Computed values

| Compound | Symmetry | System | Theory | Lattice constant a [Å] | Lattice constant c [Å] | Density [g/cm³] | Mean distance to the nearest neighbour [Å] | Shortest distance from C to its first shell of neighbours [Å] | Longest distance from C to its first shell of neighbours [Å] |
|---|---|---|---|---|---|---|---|---|---|
| ordered Sn1.5Ge0.5C | I-4m2, #119 | uniaxial strain ∥ [110]: +2% | PBEsol | 3.824 | 16.11 | 6.386 | 2.292 | 2.233 | 2.256 |